DFT results

Formula	Symmetry	Case	Method	Remark	Result	experimental value
cubic SnO2	#205	Co at the Sn position, on 1 of 8 sublattice sites	r²SCAN	-	total spin moment ms of the cell 5 Bohr magnetons; largest single-site spin moment (m_max) 3.238 Bohr magnetons	-
rhombohedral La2Pd6Al	#166	(10-11) face, film thickness 9.6 Å	LDA	-	density of states N(E) averaged over approximately EF ± 0.2 eV 0.373 states/eV per atom	-
AgS2	Fmmm	Hg substituting for Ag, 1 in 10	SevenNet-l3i5 (machine-learned potential)	doubtful: it includes the strain energy of another functional's geometry	substitution energy E_sub 0.1 eV	-
LaFeSi2	Cmcm	(100) surface, 10.3 Å film	optB88-vdW	doubtful: it includes the strain energy of another functional's geometry	surface energy per unit area 1.8 J/m2	-
monoclinic CuSe2Cl	#14	freestanding sheet, 1L nanosheet	r²SCAN+D3(BJ)	-	theoretical Eg 0.9 eV	bulk CuSe2Cl (P21/c): optical gap 1.6 eV (single crystal, 298 K, spectral reflectance)
tetragonal FrCdP	#129	(100) face, film thickness 6.7 Å	HSE	-	E_vac − E_VBM 3.4 eV	-
monoclinic ZrSnS2Se2	#8	-	r²SCAN	doubtful: the gap is so narrow that the bands may be crossed or inverted	theoretical Eg 0.1 eV	-
monoclinic Ca2ZnGa6	#12	(110) face, film thickness 20.1 Å	GGA-PBEsol	-	surface energy per unit area 0.9 J/m2	-
monoclinic Si4C	#5	P at the Si position (site 4 of 5), on 1 of 32 sublattice sites	PET-OMAD-S+D3(BJ) (machine-learned potential)	-	substitution energy E_sub 0.8 eV	-
tetragonal La2AgBi	#123	neutral Ag-on-Bi antisite defect, 32-atom supercell	r²SCAN+SOC	-	density of states N(E) averaged over approximately EF ± 0.4 eV 0.905 states/eV per atom	-
CaAg2Ga2	P4/nmm	(100) surface, 4.3 Å film	GGA-PBEsol	-	average nearest-neighbor distance 2.697 Å; film thickness (nucleus to nucleus) 2.456 Å; minimum interatomic distance 2.575 Å	-
rhombohedral Na4LiI5	#166	neutral I vacancy (site 1 of 3), 30-atom cell, μi = μi(pure element)	GGA-PBEsol	-	E_f 3.6 eV	-
tetragonal Cs2CuAuCl2Br4	#139	(100) face, film thickness 7.5 Å	r²SCAN	-	electron affinity χ 5.1 eV	-
GdNi3PdIn	R3m	-	SevenNet-0 (machine-learned potential)	-	K0 119 GPa	-
La2AgCu3As4	P-4m2	neutral Cu vacancy (4-fold site), 30-atom cell	GGA-PBEsol	-	density of states N(E) averaged over approximately EF ± 0.4 eV 0.215 states/eV per atom	-
orthorhombic MoSi2	#62	(001) face, film thickness 8.4 Å	PET-OMAD-S (machine-learned potential)	-	surface energy per unit area 2.7 J/m2	-
C11b Cr2Al	I4/mmm	Nb substituting for Al, 1 in 9	LAK	doubtful: it includes the strain energy of another functional's geometry	substitution energy E_sub 0.7 eV	-
RbCuMnTe2	Imm2	neutral Te-on-Mn antisite, 30-atom cell, from the pure elements	r²SCAN	-	E_f 3.1 eV	-
V2GaC	P63/mmc	(11-20) surface, 5.8 Å film	GGA-PBEsol	-	theoretical Eg 0.0 eV	-
hexagonal LiC12	#191	freestanding sheet, 1L nanosheet	LDA	-	WF 3.6 eV	-
monoclinic VNbO4	#12	-	r²SCAN	-	V–neighbour distance averaged over the 6 closest atoms 2.010 Å	-
paratellurite (TeO2)	-	(101) face, film thickness 8.1 Å	GGA-PBEsol	-	E_vac − E_VBM 6.1 eV	-
trigonal Sr3TaTi2O9	#164	neutral Ta-on-Sr antisite defect (site 1 of 2), 45-atom supercell	GGA-PBEsol	-	density of states N(E) averaged over approximately EF ± 0.4 eV 0.256 states/eV per atom	-
trigonal HfZrSSe3	#156	neutral O at an interstitial site, 48-atom cell, μi = μi(pure element)	HSE06+D3(BJ)	doubtful: it includes the strain energy of another functional's geometry	E_f -1.4 eV	-
Zr5TiN6	P-3m1	neutral N vacancy (site 1 of 3), 36-atom cell, from the pure elements	GGA-PBEsol	-	E_f 3.4 eV	-
tetragonal CrN	#139	-	r²SCAN	-	lattice constant a 2.942 Å; c-axis lattice parameter 4.135 Å	-
rhombohedral Mg2Zn3Se4Te	#160	-	r²SCAN+SOC	-	direction-averaged hole mass mh (harmonic mean) 0.433 m_0	-
orthorhombic SnSi4Ge5	#44	neutral Sn-on-Ge antisite defect (site 5 of 5), 30-atom cell, μi = μi(pure element)	r²SCAN	-	E_f 0.3 eV	-
monoclinic YSc5N6	#10	-	HSE	-	theoretical Eg 0.9 eV	-
ZrV2Te6	-	Bi at the Te position (next to 2 V and 1 Zr) in a sheet, on 1 of 18 sublattice sites	HSE	doubtful: it includes the strain energy of another functional's geometry	substitution energy E_sub 0.9 eV	-
orthorhombic Ti2Mn3PdCd2	#69	-	r²SCAN	doubtful	magnetic moment 0.9 Bohr magnetons per atom	-
tetragonal Ta4W5Mo	#123	Hf at the Ta position (site 1 of 2), on 1 of 16 sublattice sites	rev-vdW-DF2	-	density of states N(E) averaged over approximately EF ± 0.4 eV 0.632 states/eV per atom	-